Computed values

association complex formed by RhCl₃ and GeH₄ in the gas phase before they exchange ligands to yield RhHCl₂ and GeH₃Cl, S = 0 by ωB97X-D3(BJ) -> d(Ge–Cl) for the bond formed by the reaction 3.15 Å, Mayer bond order for the germanium–chlorine bond established in the course of the reaction 0.03
GeH₃Cl + SiH₄ → GeH₄ + SiH₃Cl TS (ligand exchange, gas phase), reaction path with 2S+1 = 1 by ωB97X-D3(BJ) -> distance between the Ge and Cl atoms of the bond being broken 2.57 Å, Ge–Cl Mayer BO (bond being broken) 0.44, distance between the Si and H atoms of the bond being broken 1.59 Å, Si–H Mayer BO (bond being broken) 0.53, length of the developing germanium–hydrogen bond 1.73 Å, BO_Mayer(Ge–H) of the forming bond 0.40
the product complex of the gas-phase ligand exchange ZrCl4 + GeH4 → ZrHCl3 + GeH3Cl, singlet by ωB97X-D3(BJ) -> d(Ge–Cl) for the bond formed by the reaction 2.21 Å, Mayer bond order for the germanium–chlorine bond established in the course of the reaction 0.82